Computed values

| Compound | Space group | Method | Remark | net spin moment [μ_B/atom] |
|---|---|---|---|---|
| ScCuBe₄ | Cmmm, orthorhombic | DFT (PBEsol) | - | 0.00 |
| HoCo₂B₂ | I4/mmm, tetragonal | DFT (r2SCAN) | 4f moments left out | 0.00 |